DFT results

At the PW91 level, HfZr3C4 [Pm-3m] shows an electronic density of states near the Fermi level (within about 0.4 eV) of 0.152 states/eV per atom. At the PBEsol level, ordered Hf₀.₂Zr₀.₈N [R3̄m] shows an electronic density of states near the Fermi level (within about 0.4 eV) of 0.316 states/eV per atom. At the PW91 level, CoAl [R-3m] (remark: doubtful) shows an electronic density of states near the Fermi level (within about 0.4 eV) of 0.446 states/eV per atom. According to PBE, Ru₃IrO₈ [Pmmm] has an electronic density of states near the Fermi level (within about 0.4 eV) of 0.608 states/eV per atom. At the LDA (VWN) level, ordered Hf₀.₅Zr₀.₅TiNbN₃ [C2] shows an electronic density of states near the Fermi level (within about 0.4 eV) of 0.393 states/eV per atom. According to r²SCAN, InGaNAs [R3m] (remark: doubtful) has an electronic density of states near the Fermi level (within about 0.4 eV) of 0.071 states/eV per atom. According to PBE, N_O in InCu₃O₂ [R3̄m] (substitution level 1/8) has an electronic density of states near the Fermi level (within about 0.4 eV) of 0.172 states/eV per atom. According to PBEsol, ordered InP₀.₅Sb₀.₅ [R3m] (remark: doubtful) has an electronic density of states near the Fermi level (within about 0.4 eV) of 0.066 states/eV per atom. At the revPBE level, ordered Sr₀.₅Ca₀.₅CAs₂ [Pmmm] shows an electronic density of states near the Fermi level (within about 0.4 eV) of 0.185 states/eV per atom. According to PBEsol, C_N in ZrN (zirconium nitride) [Cmcm] (12.5% C-doped, under -1.5% (112̄0) epitaxial strain) has an electronic density of states near the Fermi level (within about 0.4 eV) of 0.249 states/eV per atom. According to r²SCAN, Zr_Ti in TiMo [Pm3̄m] (substitution level 1/16) has an electronic density of states near the Fermi level (within about 0.4 eV) of 1.465 states/eV per atom. At the LAK level, ordered In₁.₅Al₀.₅NP [Cmm2] (remark: doubtful) shows an electronic density of states near the Fermi level (within about 0.4 eV) of 0.035 states/eV per atom.